First-principles data

Compound; Functional; Remark; Result
MgGeP2(110)/CuAlSe2(110) heterointerface; r2SCAN+rVV10; not checked against measurements; "hole barrier from the film into the substrate -0.40 eV; electron barrier from the substrate into the film -0.24 eV"
Sc2O2S(0001)/PbSe(100) heterointerface; r2SCAN+rVV10 with HSE06 band edges; -; hole barrier from the film into the substrate -1.32 eV
GaP(110)/TaRuSb(110) heterointerface; r2SCAN+rVV10 with HSE06 band edges; -; "hole barrier from the film into the substrate -0.24 eV; electron barrier from the substrate into the film 0.72 eV"
AlAs(110)/InGaP2(100) [zincblende (110)] heterointerface, lattice match 2; r2SCAN+rVV10 with HSE06 band edges; not checked against measurements; "hole barrier from the film into the substrate -0.22 eV; electron barrier from the substrate into the film -0.02 eV"